| Formula | Space group | System | Method | Remark | Result |
|---|---|---|---|---|---|
| Ga22O5Se23 | Cm | gap: HSE06 | Meep, on r2SCAN with the gap of HSE06 | - | mask-induced best-focus difference between two pitches 5.6 nm; contrast for dense lines and spaces on the mask 96.1 % |
| La3RuN5 | P4/ncc | gap: HSE06 | Meep, on r2SCAN+rVV10 | - | mask-induced best-focus difference between two pitches 6.2 nm; contrast for dense lines and spaces on the mask 98.5 % |
| HgNbS2 | Pmc21 | gap: HSE06 | an index that was given by hand | with an index that was given by hand | mask-induced best-focus difference between two pitches 9.5 nm; layer thickness d (OD = 3, λ = 193 nm) 44 nm; contrast for dense lines and spaces on the mask 98.5 %; film refractive index at 193 nm 3.60; k_film(193 nm) 2.22 |
| Ba2OSe | Pmmn | gap: HSE06 | Meep, on r2SCAN+rVV10 with the gap of HSE06 | - | mask-induced best-focus difference between two pitches 8.8 nm; contrast for dense lines and spaces on the mask 99.9 % |